First-principles data

Ca₄GaSb (P4/mmm, #123), neutral Ga-on-Sb antisite defect, 24-atom cell, from the pure elements
functional: SG4
remark: doubtful: it includes the strain energy of another functional's geometry
E_form: 2.19 eV